* HF-induced splitting of Si(OH)3-N(CH3)SiH3 (SiCN model cluster) at its Si–N bond with H3O⁺ as co-reactant under aqueous conditions, reactants plus 3 explicit H2O, preformed etchant complex conc. 1 M, associative mechanism: ωB97M-V/SMD//B3LYP-D4 (remark: this method missed its lab check; ωB97M-V's Si-N barriers are far below those from measured etch rates) gas-phase electronic energy component of the Gibbs free energy of activation at 25 °C 57.6 kJ mol⁻¹, implicit solvation term in ΔG‡ (25 °C) -27.7 kJ mol⁻¹, zero-point vibrational energy (ZPVE) contribution to the Gibbs energy of activation at 25 °C -6.4 kJ mol⁻¹, ΔH‡_thermal (25 °C, excl. ZPE) 0.1 kJ mol⁻¹, activation entropy term −TΔS‡ at 25 °C -0.9 kJ mol⁻¹
* amorphous InGaZnO_x (In/Ga/Zn molar ratio 3/2/1), Ga atom (neighbours O at 1.81, 1.88 and 1.92 Å; H at 1.53 Å; nearest metal Zn at 2.75 Å; 1.53 Å from the defect) at an O vacancy with two H 2.1 and 4.1 Å away (charge +2; as one H on metal and a hydroxyl; the missing O was bonded to 1 In and 2 Ga; the metals nearest to the vacant site are Ga at 2.4 Å, In at 2.5 Å, Ga at 2.6 Å, In at 3.2 Å and In at 3.3 Å): r2SCAN ΔSCF (remark: not checked against measurements; a learned potential made the glass; without the cell's charged background, about 0.2 eV higher per unit of positive charge) Ga 2p core-level binding energy shift relative to the Ga average in the defect-free film 0.09 eV
* amorphous InGaO_x (In/Ga = 1/2), O atom (neighbours Ga at 1.81 Å (which has 4 O), Ga at 1.89 Å (6 O), In at 2.03 Å (5 O); 2.52 Å from the defect) at an O vacancy (charge 0; the missing O was bonded to 2 In and 2 Ga; nearest metals Ga at 1.8 Å, In at 1.8 Å, Ga at 2.2 Å, In at 2.8 Å and Ga at 3.5 Å), 1 eV broadening applied, energy calibrant: measured ZnO peak: r2SCAN with a full core hole (remark: not checked against measurements; a learned potential made the glass; includes a lasting rearrangement of the glass) O K-edge absorption cross section at the 1st of 2 peaks 0.85 Mb, X-ray absorption cross-section σ at the 2nd of 2 O K-edge peaks 1.12 Mb
* IrAl [Pm-3m, #221], substitutional hafnium impurity at the iridium site (HfIr): optB86b-vdW on r2SCAN geometries (remark: not checked against measurements; may not be converged with the cell's size) defect formation energy of dissolved Hf, chemical potentials fixed by bulk Hf and bulk Ir 2.67 eV